We ran a learned potential on AgTaMoS4 (space group Cmcm) (pair: Mo Ta) and found that its lowest two-atom swap energy from a machine-learned potential (MLIP-relaxed cells, no DFT relaxation) is 0.11 eV and its lowest alternative site-ordering energy with the crystal as zero, by MLIP on cells optimised with the MLIP and not DFT (smallest cells, or any cell when clearly below zero) is 0.0 meV atom⁻¹. We ran r²SCAN on La12NiBi6Se5 (space group C2/m) (remark: the magnetic order is undecided) and found that its magnetization M is 0.00 μB per atom. We ran r²SCAN on V_In[0] in CuPt-ordered In0.5Ga0.5P (space group R3m) and found that its ΔM_tot per vacancy is 1.21 Bohr magnetons. When CaCd15Ge15SiAs32 (space group P1) is calculated with HSEsol, the ΔHf is -0.16 eV/atom. We ran r2SCAN+rVV10 on TeO2 (space group P3_221) and found that its magnetization M is 0.00 μB per atom. We ran r²SCAN on Ca3Al7Si5 (space group P31m) and found that its D_calc is 2.31 g/cm3, its cohesive energy (E_coh) is 3.91 eV/atom and its Fermi-level density of states is 0.236 per eV per atom. We ran r2SCAN+rVV10 on Ta35AgTe5Se5 (space group P4) and found that its ΔHf is -0.14 eV/atom. When Lu3Ga5O12 garnet is calculated with r2SCAN+U, at the ground state's structure, the estimated EC − E_5d(Ce³⁺) is -0.42 eV. We ran r²SCAN on ordered Mg0.5Cd0.5As2 (space group Pc) and found that its magnetization M is 0.00 μB per atom. We ran r2SCANh on Si3C3H4 (space group Imm2) and found that its ΔHf is -0.21 eV/atom. When La2ZnPdO6 (space group P2_1/c) is calculated with NEVPT2, the Ni²⁺ ³A_2 → ³T_2 transition energy is 1.24 eV, the Ni²⁺ ³T_1(F) absorption band energy is 2.08 eV and the Ni²⁺ ³T_1(P) band position is 3.63 eV. When Cu6Ga6Te5Se7 (space group P1) is calculated with r2SCAN+rVV10, the mean atomic volume is 23.7 A^3/atom.